AlN(10-10), with one F on each top Al and one H on each top N, recoil ejection of Al from the surface, kick along the outward normal to the Al atom, which has 4 Al-N bonds to the surface and lies 2.45 Å below the highest atom, 0.93 nm² cell at 0 K, one trajectory after a recoil of 23.61 eV by r2SCAN molecular dynamics -> magnetisation integrated within the Al's atomic spheres at t = 35.61 fs 0.11 μB, magnetisation integrated within the Al's atomic spheres at t = 43.07 fs 0.00 μB, magnetisation integrated within the Al's atomic spheres at t = 50.5 fs 0.00 μB, magnetisation integrated within the Al's atomic spheres at t = 59.88 fs 0.00 μB, magnetisation integrated within the Al's atomic spheres at t = 68.67 fs 0.00 μB, magnetisation integrated within the Al's atomic spheres at t = 79.17 fs 0.04 μB